Calculations on orthorhombic AuBr2Cs2IRb2 (space group Cmmm, no. 65) with HSE06 (remark: doubtful: it includes the strain energy of another functional's geometry) yield a ΔE_mix vs. Cmmm Cs2Rb2AuBr3 and Cmmm Cs2Rb2AuI3 of 10.23 meV atom⁻¹.